[r2SCAN+rVV10] triclinic HgIn2Se3S (No. 1): energy separation between the two highest valence bands = 0.01 eV
[r2SCAN meta-GGA] tetragonal LaYCu2O2S2 (No. 99): effective mass of conduction electrons within the a–b plane = 0.37 m_0, me*[001] = 0.78 m_0
[r2SCAN meta-GGA] orthorhombic BaSrAuGeSi2 (No. 69): Vzz at the Ba nucleus = -3.65 ×10²¹ V/m², asymmetry parameter of the electric field gradient at Ba = 0.43, absolute value of the nuclear quadrupole coupling constant of barium = 20.8 MHz, highest-frequency Ba NQR line = 10.7 MHz, Vzz at the Sr nucleus = -1.81 ×10²¹ V/m², asymmetry parameter of the electric field gradient at Sr = 0.12
[r2SCAN+rVV10] orthorhombic AgSb (No. 63): product of resistivity and electron mean free path along the least favourable axis = 17.1 ×10⁻¹⁶ Ω m²